Calculated properties

Compound & Symmetry & Functional & Incompressibility [GPa] \\
\hline
Sr3AsBr3 & Pm-3m & DFT-PBEsol & 33 \\